| formula | system | functional | remark | result |
|---|---|---|---|---|
| the aqueous cleavage of the Ge-Ge bond of Ge(GeH3)(OH)2-GeH3 (a cluster model of germanium) by water | 2 further explicit waters, in pure water, direct path with no adduct | LC-ωPBE-D3(BJ)/SMD//B3LYP-D4 | this method missed its lab check; in ωB97M-V/SMD it lies below a neighboring minimum, so is no barrier from that side | Gibbs energy of the second transition state relative to the separated reactants (H transfer, 25 °C) 136.3 kJ/mol |
| the aqueous cleavage of the Ge-Ge bond of Ge(GeH3)(OH)2-GeH3 (a cluster model of germanium) by HF2⁻ | no further explicit waters, etchant at 1 mol/L, associative path | ωB97M-V/C-PCM//B3LYP-D4 | this method missed its lab check; the vibrations don't confirm a saddle; with so few waters the separated reactants lie too high, so the etchant seems too reactive | Gibbs energy of the second transition state relative to the separated reactants (Ge-Ge breaks, 25 °C) 90.4 kJ/mol |
| the aqueous cleavage of the Sn-O bond of Sn(OH)3-OSn(OH)3 (a cluster model of SnO2) by H3PO4 | 4 further explicit waters, etchant at 1 mol/L, a path on which the metal first binds the new group | ωB97M-V/SMD//B3LYP-D4 | this method missed its lab check; no saddle was found, so a constrained structure stands in for it; includes the metal's uptake of water; the metal may hold too few waters; forms with a further bridge, which can be much lower, were left out | Gibbs energy of the second transition state relative to the separated reactants (Sn-O breaks, 25 °C) -79.7 kJ/mol |
| Si–N bond cleavage in SiF₃-NHBH₂ (a cluster model of SiBN) by HF₂⁻ in aqueous solution | 3 additional explicit water molecules, 1 M etchant, associative mechanism | PBE0-D3(BJ)/SMD//B3LYP-D4 | this method missed its lab check; in ωB97M-V/SMD it lies below a neighboring minimum, so is no barrier from that side | Gibbs energy of the second transition state relative to the separated reactants (H transfer, 25 °C) 31.7 kJ/mol; Gibbs energy of the third transition state relative to the separated reactants (Si-O forms and Si-N breaks, 25 °C) 28.1 kJ/mol |
| the aqueous cleavage of the Hf-O bond of HfF3-OSi(OH)3 (a cluster model of a silicate of Hf) by HF | 3 further explicit waters, etchant at 1 mol/L, a path on which the metal first binds the new group | ωB97M-V/SMD//B3LYP-D4 | this method missed its lab check; in ωB97M-V/SMD it lies below a neighboring minimum, so is no barrier from that side; includes the metal's uptake of water; the metal may hold too few waters; forms with a further bridge, which can be much lower, were left out | Gibbs energy of the second transition state relative to the separated reactants (H transfer, 25 °C) -88.4 kJ/mol |
| combined attack of HF and H₃O⁺ on a SiH₂(GeH₃)-OH cluster representing SiGe with Si–O bond rupture in aqueous medium | associative mechanism, 3 additional explicit waters, preformed etchant complex at 1 mol/L | ωB97M-V/C-PCM//B3LYP-D4 | this method missed its lab check; no saddle was found, so a constrained structure stands in for it | Gibbs energy of the second transition state relative to the separated reactants (Si-O breaks, 25 °C) 21.9 kJ/mol |
| the aqueous cleavage of the Zn-Te bond of Zn(OH)(H2O)2-TeH (a cluster model of ZnTe) by HF | 3 further explicit waters, etchant at 1 mol/L, a path on which the metal first binds the new group | ωB97M-V/C-PCM//B3LYP-D4 | this method missed its lab check; a structure keeps a stray imaginary mode; includes the metal's uptake of water; the metal may hold too few waters | Gibbs energy of the second transition state relative to the separated reactants (Zn-Te breaks, 25 °C) 4.6 kJ/mol |
| Si-N bond-breaking reaction in wet etching of silicon nitride by aqueous H₃PO₄ plus H₃O⁺ (cluster model Si(NH₂)₃-N(SiH₃)₂) | associative mechanism, 3 additional explicit waters, preformed etchant complex at 1 mol/L | ωB97M-V/SMD//B3LYP-D4 | this method missed its lab check; in ωB97M-V/SMD it lies below a neighboring minimum, so is no barrier from that side | Gibbs energy of the second transition state relative to the separated reactants (H transfer, 25 °C) -74.2 kJ/mol |
| wet-etch step in which H₃PO₄(aq) and H₃O⁺(aq) together cleave the B-O bond of B(OH)₂-OSi(OH)₃ (model cluster for borosilicate glass) | associative mechanism, 3 additional explicit waters, preformed etchant complex at 1 mol/L | r2SCAN-D4/SMD//B3LYP-D4 | this method missed its lab check; in ωB97M-V/SMD it lies below a neighboring minimum, so is no barrier from that side | Gibbs energy of the second transition state relative to the separated reactants (H transfer, 25 °C) 49.8 kJ/mol; Gibbs energy of the third transition state relative to the separated reactants (B-O breaks, 25 °C) 56.5 kJ/mol |
| breaking of the Si-Ge bond in a cluster model of SiGe, SiH₂F-GeH₃, on reaction with F⁻ in the aqueous phase | 3 additional explicit water molecules, 1 M etchant, associative mechanism | ωB97M-V/SMD//B3LYP-D4 | this method missed its lab check | Gibbs energy of the second transition state relative to the separated reactants (Si-Ge breaks, 25 °C) 32.3 kJ/mol; Gibbs energy of the second intermediate relative to the separated reactants (with the bond broken and a new group on the center, 25 °C) 27.5 kJ/mol |
| Si–N bond cleavage in the silicon nitride cluster model Si(NHSiH₃)₂(NH₂)-NHSiH₃ by F⁻ with NH₄⁺ in aqueous solution | associative mechanism, 3 additional explicit waters, preformed etchant complex at 1 mol/L | PBE0-D3(BJ)/SMD//B3LYP-D4 | this method missed its lab check; in ωB97M-V/SMD it lies below a neighboring minimum, so is no barrier from that side | Gibbs energy of the second transition state relative to the separated reactants (H transfer, 25 °C) 30.1 kJ/mol |
| HCl-induced splitting of GeH(SiH₃)₂-OH (SiGe model cluster) at its Ge–O bond under aqueous conditions | associative mechanism, 3 additional explicit waters, preformed etchant complex at 1 mol/L | r2SCAN-D4/SMD//B3LYP-D4 | this method missed its lab check; no saddle was found, so a constrained structure stands in for it | Gibbs energy of the second transition state relative to the separated reactants (Ge-O breaks, 25 °C) 2.4 kJ/mol |
| the aqueous cleavage of the Si-Si bond of SiH2(SiH3)-SiH3 (a cluster model of silicon) by HF2⁻ | 6 further explicit waters, etchant at 1 mol/L, associative path | LC-ωPBE-D3(BJ)/SMD//B3LYP-D4 | this method missed its lab check; no saddle was found, so a constrained structure stands in for it | Gibbs energy of the second transition state relative to the separated reactants (Si-Si breaks and H transfer, 25 °C) 123.0 kJ/mol; Gibbs energy of the third transition state relative to the separated reactants (Si-F forms and H transfer, 25 °C) 128.3 kJ/mol |
| H₃PO₄-induced splitting of GeH(SiH₃)₂-OH (SiGe model cluster) at its Ge–O bond under aqueous conditions | 3 additional explicit water molecules, 1 M etchant, associative mechanism | PBE0-D3(BJ)/SMD//B3LYP-D4 | this method missed its lab check; no saddle was found, so a constrained structure stands in for it | Gibbs energy of the second transition state relative to the separated reactants (Ge-O breaks, 25 °C) 13.9 kJ/mol |
| HF-induced Si–Br bond rupture in SiH₃-Br in aqueous media | 3 additional explicit water molecules, 1 M etchant, associative mechanism | r2SCAN-D4/SMD//B3LYP-D4 | this method missed its lab check; no saddle was found, so a constrained structure stands in for it | Gibbs energy of the second transition state relative to the separated reactants (Si-Br breaks, 25 °C) -4.6 kJ/mol |
| oxalic acid cleavage of the Mo-O bond in MoO₂(OH)-OMoO₂OH, a cluster model of MoO₃, in aqueous solution | extra explicit waters: 3, etchant: 1 M, path: new group binds to the metal first | r2SCAN-D4/SMD//B3LYP-D4 | this method missed its lab check; no saddle was found, so a constrained structure stands in for it; includes the metal's uptake of water; the metal may hold too few waters; forms with a further bridge, which can be much lower, were left out | Gibbs energy of the second transition state relative to the separated reactants (Mo-O forms, 25 °C) 16.2 kJ/mol |
| aqueous-phase oxidation of InCl₂(H₂O)-PH₂ (a model cluster for InP) with H₂O₂ at the In-P bond | extra explicit H2O: 3, etchant: 1 mol/L, reaction type: multistep oxidation | PBE0-D3(BJ)/SMD//B3LYP-D4 | this method missed its lab check; includes the metal's uptake of water; the metal may hold too few waters | Gibbs energy of the second transition state relative to the separated reactants (In-O forms and H transfer, 25 °C) 72.6 kJ/mol |